Computed values

r²SCAN+U run on KCrF₆ (R3̄) finished: mean atomic volume = 14 Å^3/atom
r²SCAN+rVV10 run on K₂NpPuS₄ (P2/m) finished: mean atomic volume = 27 Å^3/atom
r²SCAN+rVV10 run on ordered Ba₀.₅Ca₂.₅As₂ (C2/m) finished: mean atomic volume = 31 Å^3/atom
r2SCAN run on Cu₅ZnGe (C2/c) finished: mean atomic volume = 13 Å^3/atom
r2SCAN run on MnIr₃ (P6₃/mmc) finished: mean atomic volume = 14 Å^3/atom
r²SCAN+rVV10 run on KCrSnSe₄ (Pm) finished: mean atomic volume = 28 Å^3/atom
r²SCAN+rVV10 run on KCa2PuBr8 (P2/m) finished: mean atomic volume = 34 Å^3/atom
r2SCAN run on Ca₂InGaO₅ (Cmc2₁) finished: mean atomic volume = 13 Å^3/atom
r2SCAN run on Rb₂CuAsO₄ (P2₁/m) finished: mean atomic volume = 19 Å^3/atom
r2SCAN run on CaTiIr₂Si (I4̄m2) finished: mean atomic volume = 18 Å^3/atom
r²SCAN+rVV10 run on C₈H₂₀N₁₀Ni (P2₁/c) finished: mean atomic volume = 8 Å^3/atom
r²SCAN+rVV10 run on CsSrCl3 (P4/mbm) finished: mean atomic volume = 35 Å^3/atom
r2SCAN run on Y₆Rh₂Bi (Immm) finished: mean atomic volume = 27 Å^3/atom
r2SCAN run on CePt4Ge12 (Im-3) finished: mean atomic volume = 19 Å^3/atom
r2SCAN run on Pd5Zn4Al (P4/mmm) finished: mean atomic volume = 14 Å^3/atom
r2SCAN run on CaSc₃In₄ (R3̄m) finished: mean atomic volume = 24 Å^3/atom